DFT results

According to rev-vdW-DF2//r2SCAN+rVV10, the reaction [C4H8O]* + Ru(tmm)(CO)3 → [C4H8O]Ru(tmm)(CO)2* + CO (Ru(tmm)(CO)3 = tricarbonyl(trimethylenemethane)ruthenium) at a full inhibitor layer of butanal (bound by butanal → C4H8O*; 0.9 per nm²) on amorphous Si3N4 with 4.3 NH2 and 4.3 NH per 100 Å² of surface (1.16 nm² cell) (remark: not checked against measurements; a spectator ligand has slipped on or left its metal; its edge-sharing tetrahedra may be unusually reactive; one patch of a glass that a learned potential made; the slab has a lower form) has an energy of the transition state with respect to the separated reactants of 2.31 eV, an activation barrier from the adsorbed state of 2.95 eV, an energy change of reaction from isolated reactants to adsorbed products of 2.12 eV and a reaction energy from the separated reactants to the separated products of 2.12 eV.
At the optB88-vdW//r2SCAN+rVV10 level, the reaction [C4H9S]* + MoO2Cl2 → Cl* + [C4H9S]MoO2Cl at a full inhibitor layer of butanethiol (bound by BuSH + OH* → C4H9S* + H2O; 3.1 per nm²), less one molecule per cell, on amorphous Ta2O5 with 4.7 OH per nm² (1.27 nm² cell) (remark: not checked against measurements; one patch of a glass that a learned potential made; the slab has a lower form) shows an energy of the transition state with respect to the separated reactants of -0.71 eV, an activation barrier from the adsorbed state of 0.28 eV, an energy change of reaction from isolated reactants to adsorbed products of -1.16 eV and a reaction energy from the separated reactants to the separated products of 0.08 eV.
At the HSE06-D3(BJ)//r2SCAN+rVV10 level, the reaction Hf(NMe2)4 → Hf(NMe2)3* + NMe2* (Hf(NMe2)4 = tetrakis(dimethylamido)hafnium) on amorphous MoO3 with an OH density of 4.1 nm⁻², as a model of native Mo oxide (1.46 nm² cell) (remark: r2SCAN+rVV10 missed its lab check on barriers; from a constrained structure, not a true saddle; one patch of a glass that a learned potential made) shows an energy of the transition state with respect to the separated reactants of -0.81 eV.
At the optB88-vdW//r2SCAN+rVV10 level, the reaction O-H* + Ru(EtCp)2 → O-Ru(EtCp)* + EtCpH (Ru(EtCp)2 = bis(ethylcyclopentadienyl)ruthenium) at a full inhibitor layer of acetic acid (bound by AcOH + OH* → C2H3O2* + H2O; 3.4 per nm²) on native oxide of tungsten, modeled as amorphous WO3 with 4.1 OH per nm² (1.46 nm² cell) (remark: not checked against measurements; from a constrained structure, not a true saddle; one patch of a glass that a learned potential made) shows an energy of the transition state with respect to the separated reactants of 1.57 eV, an activation barrier from the adsorbed state of 2.76 eV and an inhibitor-induced shift in transition-state energy (inhibited minus uninhibited surface, each at its best site) of 1.96 eV.
At the rev-vdW-DF2//r2SCAN+rVV10 level, the reaction Ru(EtCp)(dmpd) → C14H19Ru* + H* (by C-H scission; Ru(EtCp)(dmpd) = (2,4-dimethylpentadienyl)(ethylcyclopentadienyl)ruthenium) at a full inhibitor layer of (dimethylamino)trimethylsilane (bound by SiMe3(NMe2) → SiC5H14N* + ½ H2; 1.9 per nm²) on clean (0001) facet of Ru (1.57 nm² cell) (remark: not checked against measurements; the inhibitors move aside, over an unknown barrier) shows an energy of the transition state with respect to the separated reactants of 0.67 eV, an activation barrier from the adsorbed state of 1.28 eV, an inhibitor-induced shift in transition-state energy (inhibited minus uninhibited surface, each at its best site) of 1.84 eV and an energy change of reaction from isolated reactants to adsorbed products of -0.65 eV.
At the HSE06-D3(BJ)//r2SCAN+rVV10 level, the reaction O-H* + MoCl5 → O-MoCl4* + HCl at a full inhibitor layer of 1,3-diisopropylimidazol-2-ylidene (bound by IiPr + H* → C9H17N2*; 0.7 per nm²) on a-SiO2 (4.1 OH/nm²) (1.45 nm² cell) (remark: not checked against measurements; an unconfirmed saddle; one patch of a glass that a learned potential made; the slab has a lower form) shows an energy of the transition state with respect to the separated reactants of -0.34 eV, an activation barrier from the adsorbed state of 1.99 eV and an inhibitor-induced shift in transition-state energy (inhibited minus uninhibited surface, each at its best site) of 0.17 eV.
At the optB88-vdW//r2SCAN+rVV10 level, the reaction O-H* + Ru(EtCp)2 → O-Ru(EtCp)* + EtCpH (Ru(EtCp)2 = bis(ethylcyclopentadienyl)ruthenium) at a full inhibitor layer of (dimethylamino)trimethylsilane (bound by SiMe3(NMe2) + H* → SiC3H9* + C2H7N; 2.5 per nm²), less one molecule per cell, on amorphous HfO2 with 6.7 OH per nm² (1.19 nm² cell) (remark: not checked against measurements; from a constrained structure, not a true saddle; one patch of a glass that a learned potential made) shows an energy of the transition state with respect to the separated reactants of 1.03 eV, an activation barrier from the adsorbed state of 2.35 eV and an inhibitor-induced shift in transition-state energy (inhibited minus uninhibited surface, each at its best site) of 0.63 eV.
According to r2SCAN+rVV10, the reaction Si-Si + NH3 → Si-NH2 + H-Si of one molecule with one Si-Si bond in amorphous SiO_x (x = 1.5) in a supercell of composition Si44O66 (at one 2.33 Å bond picked as typical, with the attacked Si bonded to 3 O and 1 Si, and the leaving Si to 1 O and 3 Si at angles of 104°, 108° and 114° to the bond) (remark: barely checked against measurements; the glass is a bond-switching model; other bonds change too; probably about 0.2 eV too low, to judge by coupled cluster on molecules; the highest of 2 saddles) has a saddle-point energy (isolated molecule + pristine glass taken as zero) of 2.41 eV.
At the rev-vdW-DF2//r2SCAN+rVV10 level, the reaction Hf(NMe2)4 → C8H23HfN4* + H* (by C-H scission; Hf(NMe2)4 = tetrakis(dimethylamido)hafnium) at a full inhibitor layer of trichloro(propyl)silane (bound by Si(nPr)Cl3 → SiC3H7* + 3 Cl*; 1.3 per nm²) on bare W(110) (1.48 nm² cell) (remark: not checked against measurements; the inhibitors move aside, over an unknown barrier) shows an energy of the transition state with respect to the separated reactants of -0.30 eV, an activation barrier from the adsorbed state of 0.86 eV, an inhibitor-induced shift in transition-state energy (inhibited minus uninhibited surface, each at its best site) of 2.74 eV and an energy change of reaction from isolated reactants to adsorbed products of -0.74 eV.
At the rev-vdW-DF2//r2SCAN+rVV10 level, the reaction MoOCl4 → MoOCl3* + Cl* at a full inhibitor layer of pyridine (bound by pyridine → C5H4N* + ½ H2; 4.6 per nm²), less one molecule per cell, on clean (110) facet of Mo (1.54 nm² cell) (remark: not checked against measurements; from a constrained structure, not a true saddle; the inhibitors move aside, over an unknown barrier) shows an energy of the transition state with respect to the separated reactants of -3.19 eV.
According to rev-vdW-DF2//r2SCAN+rVV10, the reaction [C2H3O2]* + Ru(EtCp)2 → EtCp* + [C2H3O2]Ru(EtCp)* (Ru(EtCp)2 = bis(ethylcyclopentadienyl)ruthenium) at a full inhibitor layer of acetic acid (bound by AcOH + OH* → C2H3O2* + H2O; 5.4 per nm²) on a-Al2O3 (7.2 OH/nm²) (1.11 nm² cell) (remark: not checked against measurements; from a constrained structure, not a true saddle; one patch of a glass that a learned potential made; the reference layer relaxed to a lower form; the slab has a lower form) has an energy of the transition state with respect to the separated reactants of 4.48 eV.
According to rev-vdW-DF2//r2SCAN+rVV10, the reaction RuCp2 → C10H9Ru* + H* (by C-H scission, with the H going to the surface's N; RuCp2 = bis(cyclopentadienyl)ruthenium) at a full inhibitor layer of butanal (bound by butanal → C4H7O* + ½ H2; 5.6 per nm²) on clean TiN(100) surface (1.78 nm² cell) (remark: not checked against measurements; a spectator ligand has slipped on or left its metal; an unconfirmed saddle; the inhibitors move aside, over an unknown barrier) has an energy of the transition state with respect to the separated reactants of 3.13 eV and an inhibitor-induced shift in transition-state energy (inhibited minus uninhibited surface, each at its best site) of 2.71 eV.
According to r2SCAN on r2SCAN+rVV10 geometries, the reaction Si-C + HF → Si-F + H-C of one molecule with one Si-C bond in hydrogenated amorphous silicon carbonitride (a-SiCN:H, 21 at.% H, Si46N32C26H28 cell) (at one 1.91 Å bond picked as typical, with the attacked Si bonded to 2 N and 2 C, and the leaving C to 4 Si at angles of 98°, 118° and 137° to the bond) (remark: barely checked against measurements; the glass is a bond-switching model; this glass's gap and easiest reactions may be those of defects; probably about 0.2 eV too low, to judge by coupled cluster on molecules) has a saddle-point energy (isolated molecule + pristine glass taken as zero) of 0.95 eV and an E_a (from the molecule's lowest state next to the bond) of 0.59 eV.
At the r2SCAN+rVV10 level, the reaction Hf-O + NH3 → Hf-NH2 + H-O of one molecule with one Hf-O bond in a-HfSiO4 (at one 2.07 Å bond picked as typical, with the attacked Hf bonded to 6 O, and the leaving O to 1 Si and 2 Hf at angles of 100° and 141° to the bond) (remark: barely checked against measurements; a learned potential made the glass; probably about 0.2 eV too low, to judge by coupled cluster on molecules; the search is unsure in glasses with a metal; the attacked bond doesn't fully break) shows a saddle-point energy (isolated molecule + pristine glass taken as zero) of 1.33 eV and an E_a (from the molecule's lowest state next to the bond) of 1.75 eV.
According to r2SCAN on r2SCAN+rVV10 geometries, the reaction Al-O + H2O → Al-OH + H-O of one molecule with one Al-O bond in a-HfAl2O5 (at one 1.77 Å bond picked as typical, with the attacked Al bonded to 4 O, and the leaving O to 2 Al and 1 Hf at angles of 113° and 142° to the bond) (remark: barely checked against measurements; a learned potential made the glass; other bonds change too; probably about 0.2 eV too low, to judge by coupled cluster on molecules; the search is unsure in glasses with a metal; the attacked bond doesn't fully break; a higher saddle may lie on the way) has a saddle-point energy (isolated molecule + pristine glass taken as zero) of 1.48 eV.
At the PBE0-D3(BJ) on r2SCAN+rVV10 geometries level, the reaction Si-Si + HCl → Si-Cl + H-Si of one molecule with one Si-Si bond in amorphous SiC:H with a hydrogen content of 42 at.% (simulation cell Si40C44H60) (at one 2.4 Å bond picked as typical, with the attacked Si bonded to 1 H, 1 C and 2 Si, and the leaving Si to 3 C and 1 Si at angles of 89°, 111° and 119° to the bond) (remark: barely checked against measurements; the glass is a bond-switching model; other bonds change too; probably about 0.2 eV too low, to judge by coupled cluster on molecules; the highest of 2 saddles) shows a saddle-point energy (isolated molecule + pristine glass taken as zero) of 1.35 eV and an E_a (from the molecule's lowest state next to the bond) of 1.60 eV.
At the HSE06-D3(BJ)//r2SCAN+rVV10 level, the etch step (*Si)SiI3 + I(g) → *Si• + SiI4(g) (I• breaking the last Si-Si back bond) on Si(111) covered by 1 ML H (one per top Si atom) (1.15 nm² cell) (remark: this method missed its lab check on barriers; a lower path may exist; its electronic state is in doubt; semilocal DFT tends to lower or remove radicals' barriers; without the halogen atom's spin-orbit coupling) shows an E_TS − E_separated reactants of 0.73 eV.